A (010) slab of triiron boride (Fe<sub>3</sub>B) (Pnma) (13.0 Å thick film) was studied in HSE12s (remark: doubtful), where its work function equals 3.61 eV.
Y<sub>2</sub>Pd<sub>2</sub>Cu<sub>3</sub>(100) (C2/m) (4.4 Å thick film) was studied in LDA, where its work function equals 3.14 eV.
Within HSE06, Mg<sub>4</sub>ZnGa(110) (P4/mmm) (11.5 Å thick film) is found to have a work function of 3.87 eV.
A nanosheet of Ni<sub>2</sub>Al<sub>2</sub>Se<sub>5</sub> (P-3m1) (1-layer slab) was studied in SCAN+rVV10 (remark: not the ground state; doubtful), where its work function equals 3.89 eV.
Within r2SCAN, S<sub>Se</sub> (next to 1 Mo and 2 Ti) in a sheet of Ti<sub>2</sub>ZrMoSe<sub>8</sub> (1 in every 16 substituted) is found to have a work function of 5.60 eV.
Within HSE06, Ti<sub>2</sub>MoAu(110) (P4/mmm) (9.1 Å thick film) is found to have a work function of 4.31 eV.
Within HSE06, a (110) film of Mg4Ag5Zn (about 9 Å thick) is found to have a work function of 4.10 eV.
A (100) slab of lithium ozonide (LiO<sub>3</sub>) (Imm2) (4.1 Å thick film) was studied in PBEsol, where its work function equals 5.18 eV.